[rMS-RPBEl] CoNiGe2Si2 (space group R3m), at 7.5 GPa: mean density of states in a window of roughly ±0.2 eV centred on EF = 0.186 states/eV per atom